Calculated properties

## Si(100)-(2×1):Cl surface (one Cl per dimer atom) after substitution of F for Cl at 5.1 sites/nm², recoil ejection of SiF from the surface, COM kick to SiF along the outward normal, E_recoil = 8.482 eV, 3 Si-Si bonds to slab, group's Si at depth 1.93 Å from topmost atom, A_cell = 1.18 nm², T = 0 K, one run
r²SCAN molecular dynamics results
increase in potential energy at t = 9 fs: 1.00 eV
increase in potential energy at t = 18.85 fs: 2.94 eV
increase in potential energy at t = 30.7 fs: 4.60 eV
increase in potential energy at t = 45.44 fs: 5.29 eV
increase in potential energy at t = 61.2 fs: 5.61 eV
increase in potential energy at t = 80.99 fs: 6.03 eV